Q: What does r2SCAN meta-GGA give for Y14ScZr (space group #123)?
A: The calculated band gap is 0.00 eV.

Q: What does r2SCAN meta-GGA give for LaAuAl2 (space group #63)?
A: The calculated band gap is 0.00 eV.

Task: estimate the HSE06 hybrid DFT result for AgInSeS (space group #24).
Answer: calculated band gap 1.23 eV

Q: What does HSE06 hybrid DFT give for Cs3InAs2 (space group #72)?
A: The calculated band gap is 1.18 eV.

Q: What does HSE06 hybrid DFT give for PbBeGeO4 (space group #8)?
A: The calculated band gap is 5.16 eV.

Task: estimate the HSE06 hybrid DFT result for ordered Cs0.5K0.5InI4 (space group #148).
Answer: calculated band gap 3.47 eV

Q: What does HSE06 hybrid DFT give for TlUOBr4 (space group C2/m)?
A: The calculated band gap is 2.74 eV.

Task: estimate the r2SCAN+rVV10 result for Dy5C2Br9 (space group #14) (remark: 4f levels left out).
Answer: calculated band gap 0.86 eV

Task: estimate the HSE06 hybrid DFT result for K3Cr2P3S12 (space group #14).
Answer: calculated band gap 3.08 eV

Task: estimate the r2SCAN meta-GGA result for Mg3Pd2Ag3 (space group #189).
Answer: calculated band gap 0.00 eV

Q: What does r2SCAN meta-GGA give for Mg2RuGa6 (space group P-3m1)?
A: The calculated band gap is 0.00 eV.

Task: estimate the HSE06 hybrid DFT result for Cs3NaNp2Se6 (space group C2/m).
Answer: calculated band gap 2.31 eV

Q: What does HSE06 hybrid DFT give for LaSb3O9 (space group #63)?
A: The calculated band gap is 3.51 eV.

Q: What does HSE06 hybrid DFT give for Ba4PtO (space group #63)?
A: The calculated band gap is 0.00 eV.

Q: What does r2SCAN+rVV10 give for C4H6N8O4 (space group Fdd2)?
A: The calculated band gap is 3.45 eV.

Q: What does r2SCAN+rVV10 give for C10H20O4 (space group P-1)?
A: The calculated band gap is 5.75 eV.

Task: estimate the HSE06 hybrid DFT result for Na3Nd2ErTe6 (space group #12) (remark: 4f levels left out).
Answer: calculated band gap 1.73 eV

Task: estimate the HSE06 hybrid DFT result for TiNbN (space group #59).
Answer: calculated band gap 0.00 eV

Task: estimate the HSE06 hybrid DFT result for Ba4N2ClF (space group #166).
Answer: calculated band gap 1.87 eV

Q: What does HSE06 hybrid DFT give for C6H18Cl4N2Pd (space group #2)?
A: The calculated band gap is 2.84 eV.

Q: What does HSE06 hybrid DFT give for Mn2OF3 (space group C2/m)?
A: The calculated band gap is 0.06 eV.

Task: estimate the r2SCAN meta-GGA result for Ni2ZnP2 (space group #12).
Answer: calculated band gap 0.00 eV

Q: What does HSE06 hybrid DFT give for Ba4Hf3TiO12 (space group Amm2)?
A: The calculated band gap is 4.51 eV.

Q: What does HSE06 hybrid DFT give for Ba7Se5S (space group #63)?
A: The calculated band gap is 0.00 eV.

Task: estimate the HSE06 hybrid DFT result for Tl2ZrI4Cl2 (space group #12).
Answer: calculated band gap 2.53 eV

Q: What does HSE06 hybrid DFT give for Yb2NiIrO6 (space group C2/m)?
A: The calculated band gap is 0.59 eV.

When NbSbO4 (Pna21) is measured, the band gap is 3.12 eV (powder).
Task: estimate the HSE06 hybrid DFT result for NbSbO4 (space group #2).
Answer: calculated band gap 3.47 eV

Q: What does HSE06 hybrid DFT give for Cs2NaFe(CN)6 (space group P21/c)?
A: The calculated band gap is 3.07 eV.

Task: estimate the HSE06 hybrid DFT result for Na3Cd2SbS6 (space group #12).
Answer: calculated band gap 1.65 eV

Q: What does HSE06 hybrid DFT give for GeSb2Te4 (space group #160)?
A: The calculated band gap is 0.40 eV.

Q: What does HSE06 hybrid DFT give for C22H18CuN2O18Yb2 (space group P-1)?
A: The calculated band gap is 3.89 eV.

Q: What does HSE06 hybrid DFT give for Zr3SiSe3 (space group #214)?
A: The calculated band gap is 0.00 eV.